{"compound": "InGaZnO4 in the amorphous phase", "system": "Ga atom (neighbours O at 1.90, 1.91 and 2.01 Å; nearest metal Ga at 2.71 Å; 3.34 Å from the defect) with the most spin in its sphere at an O vacancy (charge +1; the missing O was bonded to 2 Ga and 1 Zn; nearest metals Ga at 1.1 Å, Zn at 2.1 Å, Ga at 2.8 Å, Ga at 3.0 Å and Ga at 3.2 Å)", "method": "HSE06 on r²SCAN geometries", "remark": "a learned potential made the glass; this form is never the stable one in HSE06", "s-projected atomic spin population (PAW sphere) [electrons]": 0.239, "α minus β p-electron population in the atom's PAW sphere [electrons]": 0.132, "l = 2 spin population in the atom's PAW augmentation sphere [electrons]": -0.002}